titanium monofluoride (TiF) [R3̄m], 2D form, number of layers: 1 by HISS → N(E) within ~0.2 eV of EF 0.249 states/eV per atom
InGa₂Te₃ [Cm] by PET-OMat-S+D3(BJ) (machine-learned potential) → volume 31.5 Å³/atom
Ca₂Zn₆Si₃ [P31m] by r2SCAN → unit cell dimension a 7.455 Å, lattice parameter c 4.107 Å
Ge₂Sb₄Se₃Te₅ [Cm], substitutional phosphorus impurity at the selenium site (P_Se) (next to 3 Sb), site fraction 1/9 by LDA (remark: doubtful: it includes the strain energy of another functional's geometry) → energy of substitution 0.73 eV
Sc₃P [Pnma] by r2SCAN → N(E) within ~0.4 eV of EF 0.902 states/eV per atom
CaYRhPd [F4̄3m], substitutional lithium impurity at the palladium site (Li_Pd), site fraction 1/8 by r2SCAN → N(E) within ~0.4 eV of EF 0.427 states/eV per atom
Zr2Ti6Si7Ge [Cm], neutral Zr-on-Ti antisite (site 5 of 5), 32-atom cell by r2SCAN → N(E) within ~0.4 eV of EF 0.356 states/eV per atom
Ti2AgAl3 [P3m1] by r2SCAN → unit cell dimension a 2.923 Å, lattice parameter c 13.52 Å, density 4.723 g/cm^3, avg. NN distance rNN 2.797 Å, min. internuclear distance 2.778 Å
CoCrP2 [P21/m], (001) surface, 5.8 Å film by r2SCAN+SOC → surface energy γ 1.67 J/m2
RuFeIr4 [Pmmm] by r2SCAN → N(E) within ~0.4 eV of EF 0.937 states/eV per atom, degree of spin polarisation around EF -1.78 %, highest spin magnetic moment among all atomic sites 3.045 Bohr magnetons
(101̄0) Mg₄Rh₂Ag₃ surface [P3̄m1], d_slab = 11.5 Å by r2SCAN → N(E) within ~0.2 eV of EF 0.370 states/eV per atom
Mo₃Zn [Pm3̄n], neutral hydrogen at an interstitial site (Hᵢ), molybdenum-rich, 32 atoms/cell by HSE06 (remark: doubtful: it includes the strain energy of another functional's geometry) → formation energy -0.11 eV